According to r2SCAN, H at an O vacancy near the interface of SiO2 with the polar faces of 4H-SiC (3.1 Å into the amorphous SiO2 from interface 1, the Si face, (0001), of 4H-SiC against SiO2) (remark: one site in one model; the same calculation in HSE06 missed its lab check) has a thermodynamic transition level ε(+1/0) relative to the 4H-SiC valence band maximum of 2.02 eV.

At the HISS level, a missing Si atom near the Al2O3/4H-SiC(0001) interface (0.8 Å into the 4H-SiC from interface 1, the Si face, (0001), of 4H-SiC against Al2O3, at a site bonded to 3 C + 1 O) (remark: one site in one model; a metastable level in HSE06; the defect moves or rebonds away from this site; includes a wider rearrangement of the stack; not converged with the cell's size; the same calculation in HSE06 missed its lab check) shows a thermodynamic transition level ε(-2/-3) relative to the 4H-SiC valence band maximum of 1.34 eV.